Calculated properties

| Compound | Symmetry | Theory | Remark | Formation energy referenced to the I4mm phases of Tl2TaSBr5 and Rb2TaSBr5 [meV atom⁻¹] |
|---|---|---|---|---|
| RbTlTaSBr5 | Imm2, no. 44 | DFT-HSE06 | doubtful: it includes the strain energy of another functional's geometry | 0.278 |